According to LAK + Boltzmann transport with a constant mean free path, Ni2 P1 Sn1 (space group Pnma, No. 62) (relaxed using the r2SCAN functional, b the shortest axis and a the longest) (remark: the same calculation in r2SCAN missed its lab check; so anisotropic that a polycrystal's value can lie far from the mean) has an ordinary RH (B ∥ a, B → 0, 295 K) of 3.98 ×10⁻¹⁰ m³/C, an ordinary low-field Hall coefficient RH for B ∥ b at 295 K (negative for electrons) of -0.948 ×10⁻¹⁰ m³/C, an initial slope dρ_H/dB of the ordinary Hall resistivity at 295 K for B ∥ c (negative if electron-like) of 1.59 ×10⁻¹⁰ m³/C and an ordinary ⟨RH⟩ (295 K, B → 0, orientation average) of 1.54 ×10⁻¹⁰ m³/C.

At the transition-state theory on optB88-vdW//r2SCAN+rVV10 level, (benzene)(1,3-cyclohexadiene)ruthenium adsorbed on a full inhibitor layer of (dimethylamino)trimethylsilane (bound by SiMe3(NMe2) + H* → SiC3H9* + C2H7N; 2.8 per nm²), less one molecule per cell, on non-crystalline SiO2 with 4.1 surface OH groups per square nanometer (lateral cell area 1.45 nm², under 10 Pa of gas) (remark: not checked against measurements; one patch of a glass that a learned potential made; the slab has a lower form; with estimated vibrations) shows a log10 θeq of the intact molecule at 250 °C, neglecting reactions of -6.1.